First-principles data

Crystal & Space group & Case & Method & Remark & Result \\
\hline
(0 1 0)-oriented Pd$_{2}$Cu$_{2}$Sn surface & C2/m, #12 & t$_{film}$ = 8.0 Å & r2SCAN & - & near-Fermi-level density of states (DOS, window half-width ≈ 0.2 eV) 0.430 states/eV per atom \\
HfTi$_{5}$N$_{5}$ & C2/m, #12 & Nb-on-Hf substitution, substitution level 1/4 & r2SCAN+SOC & - & near-Fermi-level density of states (DOS, window half-width ≈ 0.4 eV) 0.463 states/eV per atom \\
Bi2Sb2STe5 & Cm & neutral S-on-Sb antisite (site 2 of 2), 30-atom cell, from the pure elements & rev-vdW-DF2 & - & defect formation energy 1.33 eV \\
Rb$_{2}$NbBr$_{2}$I$_{4}$ & C2/m, #12 & - & HSE03 & doubtful: a missing or small moment may come from starting with too little spin, or none & near-Fermi-level density of states (DOS, window half-width ≈ 0.2 eV) 0.479 states/eV per atom \\
LaBi$_{3}$ & - & (100) thin film, ~9 Å slab cut parallel to {110} of the tetragonal parent structure, with Sb occupying the outermost Bi sites & HSE06 & - & computed E$_{gap}$ 0.00 eV \\
RbAgInCl$_{6}$ & C2, #5 & - & PBEsol & - & near-Fermi-level density of states (DOS, window half-width ≈ 0.2 eV) 0.600 states/eV per atom; modulus of rigidity (Hill average) 5.61 GPa; polycrystalline Young's modulus (Hill) 14.92 GPa; Poisson's ratio (Hill) 0.329; longitudinal sound speed in the polycrystalline material 2.647 km s⁻¹; transverse acoustic velocity v$_{T}$ in polycrystalline form 1.337 km s⁻¹ \\
K$_{2}$SrZn$_{2}$Se$_{3}$S & Cm, #8 & - & PBEsol & - & atomic volume 27.1 Å^3/atom \\
Ti$_{2}$PtNiCu$_{2}$Al$_{2}$ & P-4m2, #115 & neutral Ti antisite on the Ni site, calculated in a cell of 32 atoms & r2SCAN & doubtful & near-Fermi-level density of states (DOS, window half-width ≈ 0.4 eV) 0.479 states/eV per atom; net spin magnetisation per cell 3.59 Bohr magnetons; maximum site-projected spin moment 1.263 Bohr magnetons \\
ZrSnS$_{3}$Se & Pmn2$_{1}$, #31 & two-dimensional structure, thickness of 2 layers & PET-OMat-S+D3(BJ) (machine-learned potential) & - & cleavage energy E$_{cl}$ 0.37 J/m² \\
Fe7Co & R-3m & - & PBEsol & - & near-Fermi-level density of states (DOS, window half-width ≈ 0.4 eV) 0.862 states/eV per atom; DOS spin polarization near E$_{F}$ 22.83 %; maximum site-projected spin moment 2.453 Bohr magnetons \\
Ag$_{2}$Cu & P3m1, #156 & Au-on-Ag substitution (site 6 of 6), substitution level 1/24 & HISS & - & near-Fermi-level density of states (DOS, window half-width ≈ 0.4 eV) 0.215 states/eV per atom \\
(11-20)-oriented BeZn$_{2}$Te$_{3}$ surface & P3m1, #156 & t$_{film}$ = 8.4 Å & PBEsol & - & E$_{vac}$ − E$_{VBM}$ 5.25 eV \\